Simulation summary

## the gas-phase protolysis Ni(acac)2 + HN(CH3)2 → Ni(N(CH3)2)(acac) + Hacac, Hacac: acetylacetone (enol), acac: acetylacetonate
ωB97X-D3(BJ) results
remark: a ground state's spin is unsure
Ni-O distance (reacting bond in the first reactant): 1.93 Å
Ni-O Mayer bond order (reacting bond in the first reactant): 1.03
Hirshfeld charge on the Ni in the first reactant: 0.42 e

## gas-phase ligand exchange Ni(acac)2 + Al(CH3)3 → Ni(acac)(CH3) + Al(acac)(CH3)2, acac: acetylacetonate
ωB97X-D3(BJ) results
remark: a ground state's spin is unsure
Ni-O distance (reacting bond in the first reactant): 1.93 Å
Ni-O Mayer bond order (reacting bond in the first reactant): 1.03
Hirshfeld charge on the Ni in the first reactant: 0.42 e